Pb2HfTiO6 (space group P4mm), at 20 GPa | PBE | calculated lowest direct bandgap 1.760 eV
rhombohedral Ba2BiTaO6, +2% [0001] uniaxial strain | PBEsol | unit-cell parameter a 6.052 Å | unit-cell edge length c 14.94 Å | D_calc 7.994 g/cm3 | average nearest-neighbor distance 2.175 Å | shortest O–neighbor distance in the first coordination shell 1.998 Å | distance from O to its farthest first-shell neighbor 1.998 Å
cubic BaBF4I (space group F-43m, No. 216), constrained to the SrBF4I lattice | PET-MAD-S 1.6 (machine-learned potential) | lowest q = 0 optical phonon frequency ν_opt (minus sign if imaginary) 65.07 cm-1
orthorhombic CoAg2Cu (space group Ama2, No. 40), +1% [010] uniaxial strain | PBE | net magnetization 0.38 μ_B/atom